Calculated properties

HISS run on AlFeLa2O6 (space group I4/m, #87), (100) surface plane, 5.4 Å film (remark: not the ground state) finished: ionization potential (IP) = 6.68 eV